DFT results

cubic BaNbS$_{3}$ [Pm$\bar{3}$m]
functional: DFT (PBEsol)
volume per atom: 22.4 Å³ per atom

monoclinic In$_{2}$GaAl$_{5}$N$_{8}$ [Cm]
functional: hybrid DFT (HSE06)
calculated direct band gap: 3.274 eV

tetragonal Mo$_{4}$N$_{3}$ [I4/mmm]
functional: DFT (r2SCAN)
DOS within ~0.2 eV of E$_{F}$: 0.911 states/eV per atom

orthorhombic Bi$_{2}$TeO$_{6}$ [Cmce], +1% [010] uniaxial strain
functional: hybrid DFT (HSE06)
calculated direct band gap: 2.835 eV

triclinic C$_{14}$H$_{12}$O$_{8}$S$_{4}$ [P$\bar{1}$], +3.6% [100] uniaxial strain
functional: HSE06+D3(BJ)
remark: doubtful
orientationally averaged effective hole mass (harmonic average): 2.254 mₑ

monoclinic HfTi$_{3}$Se$_{8}$ [C2/m]
functional: DFT (r2SCAN)
DOS within ~0.4 eV of E$_{F}$: 0.197 states/eV per atom

rhombohedral Ge$_{3}$AsO$_{4}$F$_{3}$ [R3], 2 GPa
functional: DFT (PBEsol)
volume per atom: 15.0 Å³ per atom

monoclinic Ru$_{2}$Hf$_{2}$C$_{3}$ [C2/m]
functional: DFT (PBEsol)
DOS within ~0.2 eV of E$_{F}$: 0.506 states/eV per atom

Mn5Ru [P-62m]
functional: MS-B86bl
volume per atom: 10.9 Å³ per atom

CaYCo2Ga [Imm2]
functional: DFT-LDA
DOS within ~0.2 eV of E$_{F}$: 0.814 states/eV per atom

monoclinic YNi$_{7}$Al$_{4}$ [Pm]
functional: MACE-MPA-0 (machine-learned potential)
bulk elastic modulus: 119 GPa

monoclinic MoSe$_{2}$ [C2/m], 1.5 GPa
functional: r2SCAN+rVV10
calculated electronic band gap: 0.00 eV
measured: MoSe2 (layer-type, P63/mmc) at ambient pressure: band gap 1.1 eV